Calculated properties

Calculations on Ca2Pd4InGe3 (space group P-4m2) with r2SCAN meta-GGA yield an elastic modulus c11 of 123 GPa, an elastic modulus c12 of 62.9 GPa, an elastic modulus c13 of 92.6 GPa, an elastic modulus c33 of 139 GPa, an elastic modulus c44 of 31.3 GPa and an elastic modulus c66 of 25.7 GPa.